Simulation summary

| Crystal | Space group | System | Method | Remark | Result |
|---|---|---|---|---|---|
| Si3C | Cmcm | neutral Si vacancy (next to 2 C), 32-atom cell | r2SCAN meta-GGA | - | largest displacement magnitude among host-lattice atoms 0.427 Å |
| TaW7 | Pm-3 | Zr substituting for Ta, 1 in 8 | r2SCAN meta-GGA | doubtful | DOS within ~0.4 eV of E_F 0.490 states/eV per atom |